DFT results

r2SCAN+rVV10 gives ordered HgTe₀.₇₅S₀.₂₅ (R3m, No. 160) an average volume of mercury atoms by Bader partitioning of 28.8 Å^3, an average volume of tellurium atoms by Bader partitioning of 38.2 Å^3 and an average volume of sulfur atoms by Bader partitioning of 29.0 Å^3.